LiGaSeS [I2<sub>1</sub>2<sub>1</sub>2<sub>1</sub>, no. 24] was studied in hybrid DFT (HSE06), where its calculated band gap equals 3.66 eV. Within r2SCAN0+SOC, Ca<sub>4</sub>As<sub>2</sub>BrI [R-3m, no. 166] is found to have a calculated smallest direct gap of 3.259 eV. Within PBEsol+DMFT, titanium disulfide (TiS<sub>2</sub>) [R3m, no. 160] is found to have a largest lasting moment of a d shell in the paramagnet of 0.035 μB and a largest instantaneous moment of a d shell of 1.454 μB. Within DFT (r2SCAN), TiPdNiSn intermetallic [F-43m, no. 216] is found to have a volume of 15.3 Å³ per atom.